DFT results

Within r2SCAN, the B_Si substitutional defect at the Σ11 (113) symmetric [1-10]-tilt grain boundary in fluorite CoSi2 (replacing Si at the most open boundary site, coverage of one solute atom per 0.94 nm²) (remark: not checked against measurements) is found to have a segregation energy from substitutional solution in the CoSi2 bulk (negative when the solute is bound) of -0.10 eV.
C-for-Si substitution at the Si-terminated CoSi2(111)/N-terminated TaN(0001) (WC-type) CSL interface (one solute atom per 0.86 nm², with TaN strained -2.2% and -2.2% to fit a 7:12 surface-cell match at 10.9° rotation) was studied in PBEsol (remark: not checked against measurements; an idealized interface, with no sites tried inside the TaN; a lower structure may exist; the clean interface may be only metastable), where its solute binding energy at the most stable site relative to a substitutional site in bulk CoSi2, negative if bound equals -0.98 eV.